DFT results

crystal, symmetry, theory, PDOS(EF) of scandium 3d orbitals per eV per atom of Sc, PDOS(EF) of zirconium 4d orbitals per eV per atom of Zr, PDOS(EF) of aluminum 3p orbitals per eV per atom of Al
ScZr2Al2, P4/mbm, r2SCAN, 1.58, 1.44, 0.24